First-principles data

| Compound | Symmetry | System | Method | Remark | Result |
|---|---|---|---|---|---|
| KNa2POS3 | #8 | (001)-plane biaxial strain: +1.5% | DFT-r2SCAN | - | lowest optical phonon frequency at Γ (imaginary shown as negative) 75.03 cm-1; mean electronic dielectric constant ε∞ 3.198; zero-frequency electronic refractive index (directional average) 1.788 |
| Hf5Te | #12 | - | DFT-r2SCAN | - | lowest optical phonon frequency at Γ (imaginary shown as negative) 64.94 cm-1 |
| ordered Al0.5Ga1.5Se3 | #1 | lattice fixed to that of AlGa3S6 | DFT-HSE06 | - | lowest optical phonon frequency at Γ (imaginary shown as negative) 52.32 cm-1 |
| AlSb | F-43m | -3.6% biaxial strain in the (001) plane, other dimensions held | DFT-r2SCAN | - | lowest optical phonon frequency at Γ (imaginary shown as negative) 340.3 cm-1 |
| Heusler MnCo2Sn | - | under uniaxial strain of +3% in the [110] direction, other dimensions fixed | SevenNet-l3i5 (machine-learned potential) | - | lowest optical phonon frequency at Γ (imaginary shown as negative) 95.00 cm-1 |
| NaAgAl2S4 | #82 | (001)-plane biaxial strain: +2% | CHGNet 0.3.0 (machine-learned potential) | - | lowest optical phonon frequency at Γ (imaginary shown as negative) 35.26 cm-1 |
| K2TeBr4I2 | #87 | - | PET-MAD-S 1.6 (machine-learned potential) | - | lowest optical phonon frequency at Γ (imaginary shown as negative) 14.93 cm-1 |
| HfTiGe | #139 | - | DFT-r2SCAN | - | lowest optical phonon frequency at Γ (imaginary shown as negative) 95.44 cm-1 |
| CaPdCu | #74 | - | DFT-PBEsol | - | lowest optical phonon frequency at Γ (imaginary shown as negative) 99.64 cm-1; total EPC strength λ 0.127; electronic MFP λe (T = 300 K) 23.47 nm |
| Ca2BiSb2 | #71 | - | MACE-MPA-0 (machine-learned potential) | - | lowest optical phonon frequency at Γ (imaginary shown as negative) 56.92 cm-1 |
| NOIF4 | #108 | at 3 gigapascals | HSE06+D3 | - | lowest optical phonon frequency at Γ (imaginary shown as negative) 66.16 cm-1 |
| CuGaCl4 | #82 | (001)-plane biaxial strain: -2% | DFT-r2SCAN | - | lowest optical phonon frequency at Γ (imaginary shown as negative) 59.56 cm-1; mean electronic dielectric constant ε∞ 3.193; zero-frequency electronic refractive index (directional average) 1.787; signed birefringence (nε − nω) 0.078 |
| stannite-type copper cadmium tin selenide | - | +3% [001] uniaxial strain | DFT-PBEsol | - | lowest optical phonon frequency at Γ (imaginary shown as negative) 47.82 cm-1 |
| Zr6C2B | #162 | - | DFT-PBEsol | - | lowest optical phonon frequency at Γ (imaginary shown as negative) 155.1 cm-1; phonon-limited in-plane resistivity ρab at 300 K 33.15 μΩ cm; phonon-limited electrical resistivity ρc at 300 K 48.51 μΩ cm; total EPC strength λ 0.291; electronic MFP λe (T = 300 K) 4.830 nm |
| CaZn3Se4 | #6 | - | DFT-r2SCAN | - | lowest optical phonon frequency at Γ (imaginary shown as negative) 32.80 cm-1; mean electronic dielectric constant ε∞ 5.724; zero-frequency electronic refractive index (directional average) 2.393 |
| NaTaN2 | #166 | - | PET-OMAD-S (machine-learned potential) | - | lowest optical phonon frequency at Γ (imaginary shown as negative) -79.52 cm-1 |
| TiIrPtNi | Pmmm | - | PET-OMat-S (machine-learned potential) | - | lowest optical phonon frequency at Γ (imaginary shown as negative) 111.8 cm-1 |
| Mg2Cd4S3Se3 | P3m1 | -1% biaxial strain in the (0001) plane | DFT-r2SCAN | - | lowest optical phonon frequency at Γ (imaginary shown as negative) 23.69 cm-1; mean electronic dielectric constant ε∞ 5.174; zero-frequency electronic refractive index (directional average) 2.275 |
| SnGeO3 | #148 | - | rVV10 | - | lowest optical phonon frequency at Γ (imaginary shown as negative) 110.2 cm-1 |
| ordered HfS1.5Se0.5 | #12 | - | PET-MAD-S 1.6+D3(BJ) (machine-learned potential) | - | lowest optical phonon frequency at Γ (imaginary shown as negative) 43.26 cm-1 |
| Sn2PbGeSe2Te2 | #6 | (001)-plane biaxial strain: -1.6% | rVV10 | - | lowest optical phonon frequency at Γ (imaginary shown as negative) 16.89 cm-1 |
| ZnWSe4 | #15 | - | rVV10 | - | lowest optical phonon frequency at Γ (imaginary shown as negative) 22.43 cm-1 |
| Ta3W2Mo | #123 | - | SG4 | - | lowest optical phonon frequency at Γ (imaginary shown as negative) 70.21 cm-1 |
| SnPtS2Te2 | #10 | - | rVV10 | doubtful: it relaxed to a cell whose proportions differ from the given one's by over 8% | lowest optical phonon frequency at Γ (imaginary shown as negative) 70.17 cm-1 |